First-principles data

- BaIr₂In₉(0001) (space group P6/mmm), top layer 6 In, then BaIr₂In₃: r2SCAN workfunction 4.3 eV
- WSeS (space group P3̄m1): r2SCAN+rVV10 average volume per atom 19 A^3/atom
- beta-Si₃N₄, Hf(Si): HSE06 (0/-) thermodynamic transition level above the valence band edge 4.73 eV, (0/-) thermodynamic transition level below the conduction band edge 1.04 eV
- V₃AlC₂(101̄0) (space group P6₃/mmc), top layer 0.5 Al (out of VAl), then V (out of VC), C (out of VC), VAl₀.₅ (out of VAl) and VC: r2SCAN outward relaxation of surface Al atoms relative to the slab center -0.18 Å
- Zr₂Pt₂GaBi(001) (space group I4̄2d), top layer a half layer of Pt, then Zr₂GaBi, from the bulk band edges: r2SCAN electron affinity 3.5 eV
- bixbyite Y₂O₃ (space group Ia3̄), vacancy-mediated boron diffusion on the yttrium sublattice, triply negative: HSE06 migration barrier in all three dimensions 2.48 eV, highest solute-jump saddle-point energy E_sp 2.48 eV
- pabstite (BaSnSi₃O₉), Sn(Si): r2SCAN with HSE06 band edges unpaired electron count at charge +1 1, unpaired electron count at charge 0 0.00, unpaired electron count at charge -1 1, unpaired electron count at charge -2 0.00
- SrPt₂(110) (space group Fd3̄m), top layer a half layer of Pt, then SrPt: r2SCAN surface energy 1.3 J m-2
- CaV₂O₆ (space group C2/m), Caᵢ: r2SCAN with HSE06 band edges (remark: further charges may be stable) zero-phonon energy for hole capture at a centre of charge +1 3.19 eV, relaxation energy for hole capture in charge state +1 0.44 eV, mean phonon energy E_ph for capture of a hole by the +1 charge state 84 meV, S (Huang–Rhys, lower bound) for h⁺ capture at q = +1 5.2, classical energy barrier for hole capture by multiphonon emission at charge +1 4.32 eV, emission peak energy for radiative hole capture in charge state +1 2.75 eV
- ZnInVF₆(100) (space group C2), top layer a half layer of F, then a half layer of F and F: r2SCAN+U E − E_VBM of occupied surface states 0.14 eV, mean in-plane tensile surface stress 0.1 N/m
- chalcopyrite CuInTe₂, Hᵢ, in the growth limit that most favours this defect: r2SCAN+rVV10 with HSE06 band edges defect formation energy ΔH_D,q (q = +1, E_F = E_V) 1.47 eV, defect formation energy ΔH_D,q (q = -1, E_F = E_V) 2.52 eV
- SrCaCuGeSi₂(001) (space group Fmmm), top layer 2 Ca, then Ge and, on the other side, top layer Ge, then Cu: r2SCAN γ_avg 1.28 J m-2, average of the principal surface stresses (mean of both faces, tension positive) 0.2 N/m
- Cu₉O₂(PO₄)₄(OH)₂(001) (space group P1̄), top layer O (out of CuO), then CuO, P (out of OP), a half layer of O, a half layer of O, O (out of OP), H, Cu, Cu (out of CuO) and O, from the bulk band edges: HSE06 ionization potential (IP) 8.0 eV
- AgBSe₂ (space group I4̄2d), v(B): r2SCAN with HSE06 band edges unpaired electron count at charge +1 0.00, unpaired electron count at charge -1 0.00, unpaired electron count at charge -2 1, unpaired electron count at charge -3 0.00
- SrAs3 (space group C2/m), (11-1) surface, ending in As over As and Sr: r2SCAN+rVV10 mean in-plane tensile surface stress 1.1 N/m
- BaZrSiO₅(100) (space group C2/c), top layer O, then O and BaZrSiO: r2SCAN outward relaxation of surface O atoms relative to the slab center -0.17 Å
- ScAl(BO₃)₂(011̄2) (space group R3̄), top layer BO, then 2 O, from the bulk band edges: HSE06 ionization potential (IP) 9.3 eV
- CaZn₂Al₂(001) (space group I4/mmm), top layer Zn, then 2 Al: r2SCAN workfunction 3.9 eV
- C40 TaSi2 (space group P6222), dilute Al solute: r2SCAN (remark: it replaces Si) dissolution enthalpy under solute-saturated conditions 0.03 eV, solute relaxation volume 2.8 Å³ per solute atom
- BeCdSn2As4 (space group I-4), C on As's site: r2SCAN+rVV10 with HSE06 band edges (0/-) thermodynamic transition level above the valence band edge 0.02 eV, (0/-) thermodynamic transition level below the conduction band edge 0.81 eV
- wurtzite AlN (space group P6₃mc), Pdᵢ: r2SCAN with HSE06 band edges (4+/3+) thermodynamic transition level above the valence band edge 0.11 eV, (4+/3+) thermodynamic transition level below the conduction band edge 5.49 eV, (3+/2+) thermodynamic transition level above the valence band edge 0.50 eV, (3+/2+) thermodynamic transition level below the conduction band edge 5.10 eV, (2+/+) thermodynamic transition level above the valence band edge 1.52 eV, (2+/+) thermodynamic transition level below the conduction band edge 4.08 eV
- Zr0.5Th0.5Ge2 (space group Cmcm), random alloy: r2SCAN E_mix 61.6 meV per atom, mixing enthalpy interaction parameter 0.739 eV per shared site, mass density 8.08 g cm⁻³, deviation from Vegard's law, (V − V_Vegard)/V_Vegard 1.1 %
- double perovskite Ba2MnWO6 (space group Fm-3m), (111) surface, ending in half a plane of Mn over BaO3: r2SCAN+U outward relaxation of surface Mn atoms relative to the slab center -0.44 Å
- wurtz-stannite Ag₂CdSiS₄, silver vacancy (v(Ag)) diffusion, ion charge: 1, path: the easiest: HSE06 on a learned potential's paths diffusion energy barrier 0.51 eV